DFT results

- rhombohedral Zn2ScSbO6 [R3], at T = 600 K: r²SCAN cutoff frequency for 50% of the phonon heat transport in 100 nm grains 70 cm⁻¹, cutoff frequency for 90% of the phonon heat transport in 100 nm grains 290 cm⁻¹
- tetragonal BaSr3Sb2O [I4mm], at T = 600 K: r2SCAN+rVV10 cutoff frequency for 50% of the phonon heat transport in 100 nm grains 51 cm⁻¹, cutoff frequency for 90% of the phonon heat transport in 100 nm grains 151 cm⁻¹